Computed values

Within r²SCAN, Mg4Zn2GeO8 in I4/mmm is found to have an average high-frequency dielectric constant of 3.405, an isotropically averaged refractive index n(λ → ∞) of 1.845 and a birefringence n∥ − n⊥ relative to the optic axis of 0.005. Within HSE06+D3(BJ), BaO6S2 in R3, No. 146 is found to have a B0 of 9 GPa. As2Lu3S in P-3m1, No. 164 was studied in HSE, where its C33 equals 147.8 GPa, its C44 equals 76.77 GPa, its Hill-averaged Poisson ratio equals 0.217, its longitudinal sound velocity vl (polycrystalline) equals 4.378 km s⁻¹, its polycrystalline transverse sound velocity equals 2.633 km s⁻¹ and its Debye temperature from elastic constants equals 309.6 K. HfZr3F8 in R3m was studied in r2SCAN+D3(BJ), where its heat of formation equals -3.1 eV/atom.